Crystal  Space group  Theory  Remark  Highest Γ-point phonon frequency [cm^-1]
MgTaPd6  P4/mmm  PET-OMAD-S (machine-learned potential)  without LO-TO splitting  252